- KLaIn2Cl6 (R3): r2SCAN calculated direct band gap 3.864 eV
- V2Sn (Cmcm): r2SCAN (remark: doubtful: the cells may differ in a second way, such as a distortion that only some of them made, so their differences needn't come from the stated change) E_form -0.03 eV per atom